Computed values

PBE+D3(BJ) run on cinnabar (HgS) in P3221 (remark: doubtful) finished: calculated band gap = 1.2 eV [expt.: band gap = 2.0 eV (red form)]
PET-MAD-S 1.6 (machine-learned potential) run on cobalt digermanide (CoGe₂) in #64 finished: volume = 14 Å³ per atom